Computed values

## GeSi$_7$ (space group Cm)
HSE06 results
remark: without LO-TO splitting
maximum zone-center phonon frequency (no LO-TO splitting): 519 1/cm

## HP-bismuth oxide, -0.8% biaxial strain in the (0001) plane
r²SCAN results
static dielectric constant ε$_0$: 40.6
measured: unstrained Bi2O3 (P21/c): static permittivity = 18.2 (298 K, at 2 MHz)

## Mg$_4$Cu$_3$Ga (space group P4/mmm)
rVV10 results
remark: doubtful: it includes the strain energy of another functional's geometry
heat of formation: -0.12 eV per atom

## HfTiAl6 (space group P-6m2)
r2SCAN+D3(BJ) results
density of electronic states g(E) within roughly 0.2 eV on either side of the Fermi level: 0.526 states/eV per atom

## Sc$_3$Se$_2$S$_2$ (space group C2/m), +3% biaxial strain in the (001) plane
MACE-MPA-0 (machine-learned potential) results
average volume per atom: 22.4 Å3/atom

## aluminum phosphide (AlP) (space group P4$_2$/mnm)
evGW@r2SCAN results
theoretical E$_g$: 2.82 eV
measured: AlP (F-43m): band gap = 2.45 eV (300 K)

## Ta$_3$Mg (space group P4/mmm), on the lattice of Ta3In
PET-OMAD-S (machine-learned potential) results
lowest zone-center optical phonon frequency (negative if imaginary): 109.0 1/cm

## MgBeSe$_2$ (space group I$\bar{4}$2d)
PET-MAD-S 1.6+D3(BJ) (machine-learned potential) results
average volume per atom: 21.0 Å3/atom

## SrCuPtGa$_2$ (space group I$\bar{4}$m2)
optB88-vdW results
density of electronic states g(E) within roughly 0.2 eV on either side of the Fermi level: 0.509 states/eV per atom

## zinc sulfide (ZnS) (space group R3m), +4.5% biaxial strain in the (0001) plane, other dimensions held
r²SCAN results
theoretical E$_g$^dir: 2.252 eV
measured: unstrained ZnS (zincblende, F-43m): band gap = 3.8 eV (direct)

## Zr8AlIn (space group P4/m)
r2SCAN+SOC results
heat of formation: -0.20 eV per atom

## SiSn (space group R$\bar{3}$m)
r²SCAN results
average volume per atom: 27.1 Å3/atom